ZrTa3Ge2 (Fmm2, no. 42) was studied in r²SCAN+SOC, where its density of states within about 0.2 eV of the Fermi level equals 0.534 states/eV per atom.